Computed values

[DFT-PBE] monoclinic GeSiN2O in Cm: lattice parameter along the a axis = 5.688 angstrom, b lattice parameter = 9.200 angstrom, lattice parameter c = 5.047 angstrom, crystal density = 3.640 g/cm³, average nearest-neighbor distance = 1.730 angstrom, β angle of the conventional unit cell = 90.52 °
[r2SCAN+rVV10] trigonal In8WSSe6 in P3m1: lattice parameter along the a axis = 3.969 angstrom, lattice parameter c = 32.80 angstrom, crystal density = 5.967 g/cm³, average nearest-neighbor distance = 2.621 angstrom, shortest Se–X distance (X in the first shell) = 2.464 angstrom, d_max from Se to its first coordination shell = 2.638 angstrom